{"compound": "SnSi4C5", "space_group": "P3m1, #156", "system": "+3% uniaxial strain along [1-100]", "method": "HSE06@PBE", "calculated band gap [eV]": 1.71}
{"compound": "Cd4SSeTe2", "space_group": "Pm, #6", "system": "+0.5% uniaxial strain along [010]", "method": "HSE06", "calculated band gap [eV]": 0.68}
{"compound": "K5LiS6", "space_group": "Amm2", "method": "PBE+D3(BJ)", "calculated band gap [eV]": 1.37}
{"compound": "cubic BaTiO3", "space_group": "Pm-3m, #221", "system": "at 4 GPa, started as Pm-3m", "method": "HSEsol", "calculated band gap [eV]": 3.23, "experimental value": "BaTiO3 (Pm-3m) at ambient pressure: band gap = 3.41 eV (thermal gap from high-temperature equilibrium conductivity (above 600 C), conductivity minimum vs PO2)"}
{"compound": "Ge4SSe2Te", "space_group": "Pm, #6", "system": "+2% biaxial strain in the (001) plane", "method": "r²SCAN", "calculated band gap [eV]": 0.90}
{"compound": "ReSTe", "space_group": "F-43m, #216", "system": "-0.75% biaxial strain in the (001) plane", "method": "HSE06@PBE", "calculated band gap [eV]": 0.54}
{"compound": "Pt4AgCuIn2", "space_group": "P4/mmm, #123", "system": "-4.5% uniaxial strain along [110]", "method": "LDA", "calculated band gap [eV]": 0.00}
{"compound": "KNaGeAs2", "space_group": "Ima2, #46", "system": "-1.5% biaxial strain in the (001) plane, other dimensions held", "method": "HSE06@PBE", "calculated band gap [eV]": 1.31}